{"formula": "tetragonal CaCdF4", "sg": "P4/mmm", "xc": "DFT (r2SCAN)", "E_above_hull [meV per atom]": 2, "crystal binding energy relative to isolated atoms [eV/atom]": 4.48, "ρ [g/cm^3]": 4.78}
{"formula": "orthorhombic Fe2NiPt3", "sg": "Cmmm", "xc": "DFT (r2SCAN)", "Fe 3d partial density of states at the Fermi level per eV per Fe atom": 1.11, "Ni 3d partial density of states at the Fermi level per eV per Ni atom": 0.67, "Pt 5d partial density of states at the Fermi level per eV per Pt atom": 0.30}
{"formula": "trigonal CNS2Zr4", "sg": "P-3m1", "xc": "DFT (r2SCAN)", "(ρλ)_max (worst transport axis) [×10⁻¹⁶ Ω m²]": 31.8}
{"formula": "La2Fe5Co12", "sg": "R-3m", "xc": "DFT (r2SCAN)", "magnetic moment per atom [μ_B/atom]": 1.7}
{"formula": "monoclinic Ag5Cl12Cr2", "sg": "C2/m", "xc": "r²SCAN+U", "Bader volume averaged over Ag sites [Å3]": 19.4, "Bader volume averaged over Cr sites [Å3]": 9.4, "Bader volume averaged over Cl sites [Å3]": 27.0}
{"formula": "AgCu2F6", "sg": "P21/c", "xc": "r²SCAN+U", "ΔEf [eV/atom]": -1.7}
{"formula": "monoclinic AmCs2F4O2", "sg": "C2/m", "xc": "DFT (r2SCAN)", "μ0M [T]": 0.19}
{"formula": "monoclinic Mn2Se3Te", "sg": "Pm", "xc": "r²SCAN+rVV10", "Mn 3d partial density of states at the Fermi level per eV per Mn atom": 0.21, "Te 5s partial density of states at the Fermi level per eV per Te atom": 0.012, "Te 5p partial density of states at the Fermi level per eV per Te atom": 0.40, "Se 4p partial density of states at the Fermi level per eV per Se atom": 0.37}